First-principles data

* gas-phase dissociation GeH3(NMe2) → GeH3 + NMe2: ωB97M-V//ωB97X-D3(BJ) (remark: not checked against measurements) 0 K bond dissociation energy 2.98 eV
* the gas-phase dissociation iPrNH2 → CH3CHNH2 + CH3, parent molecule: isopropylamine: CCSD(T)//ωB97X-D3(BJ) (remark: not checked against measurements) 0 K bond dissociation energy 3.51 eV
* gas-phase dissociation Si(OH)(OEt)3 → Si(OEt)3 + OH: PBE0-D3(BJ)//ωB97X-D3(BJ) (remark: not checked against measurements) 0 K bond dissociation energy 5.64 eV
* reaction TiO(g) → Ti(g) + O(g): ωB97M-V//ωB97X-D3(BJ) (remark: not checked against measurements; a ground state's spin is unsure) 0 K bond dissociation energy 6.50 eV
* the gas-phase dissociation Fe(CO)5 → Fe(CO)4 + CO: PBE0-D3(BJ)//ωB97X-D3(BJ) (remark: not checked against measurements; the double hybrid and the other functionals disagree; a ground state's spin is unsure) 0 K bond dissociation energy 1.58 eV
* the gas-phase dissociation BF(OH) → BF + OH: B2GP-PLYP-D3(BJ)//ωB97X-D3(BJ) (remark: not checked against measurements) 0 K bond dissociation energy 4.10 eV
* bond scission in a free Mn(OH) molecule yielding Mn and OH: PBE0-D3(BJ)//ωB97X-D3(BJ) (remark: not checked against measurements) 0 K bond dissociation energy 3.44 eV
* gas-phase dissociation HfBr(NMe2) → HfBr + NMe2: r2SCAN-D4//ωB97X-D3(BJ) (remark: not checked against measurements; the spin-orbit correction may lower a closed shell slightly too much) 0 K bond dissociation energy 4.10 eV